First-principles data

| formula | case | functional | remark | E(+1/0) − EV, with EV of Si [eV] | E(0/-1) − EV, with EV of Si [eV] |
|---|---|---|---|---|---|
| an O vacancy with added N near the interface of Si4O5N2 on Si(001) | 0.3 Å into the amorphous Si4O5N2 from interface 1 | HSE06 | one site in one model; this method missed its lab check | 0.01 | 0.16 |